Calculated properties

CCSD(T)//ωB97X-D3(BJ) gives the gas-phase dissociative electron attachment e⁻ + SnMe(SiH3) → SnMe⁻ + SiH3 (remark: not checked against measurements) a thermochemical threshold energy at 0 K of 1.25 eV.
HSE06 (relaxed in HSE06) predicts that amorphous indium gallium zinc oxide (In:Ga:Zn = 2:1:3 in atomic ratio) with interstitial oxygen (at a site where it rests at charge 0 as a peroxide ion, with O bonded to In at 2.15 Å, In at 2.27 Å, and O bonded to Zn at 1.93 Å, Zn at 2.07 Å, Fermi level at the conduction band minimum, against ½O2) (remark: a learned potential made the glass; not checked against measurements, and a related check on crystals missed; one site in one model) has a formation energy (charge 0) of 0.63 eV, a formation energy (charge -1) of 0.44 eV and a formation energy (charge -2) of -0.50 eV.
rev-vdW-DF2//r2SCAN+rVV10 gives the reaction Ta(NMe2)5 → Ta(NMe2)4* + NMe2* (Ta(NMe2)5 = pentakis(dimethylamido)tantalum) at a full inhibitor layer of (dimethylamino)trimethylsilane (bound by SiMe3(NMe2) → SiC5H14N* + ½ H2; 1.9 per nm²), less one molecule per cell, on clean (0001) surface of ruthenium (1.57 nm² cell) (remark: not checked against measurements) a reaction energy (from the separated reactants to the adsorbed products) of -0.60 eV.
RPBE//r2SCAN+rVV10 gives the reaction O-H* + (O)2Si(OEt)2* → (O)3Si(OEt)* + EtOH (later ligand exchange; following O-H* + Si(OEt)4 → O-Si(OEt)3* + EtOH and then O-H* + O-Si(OEt)3* → (O)2Si(OEt)2* + EtOH; the grafted Si is bonded to two O of the surface) on a-SiO$_{2}$ with 4.1 OH/nm² (1.45 nm² cell) (remark: r2SCAN+rVV10 missed its lab check on barriers; may be largely strain; one patch of a glass that a learned potential made) an activation barrier of 2.07 eV and a reverse barrier (from the adsorbed products) of 1.14 eV.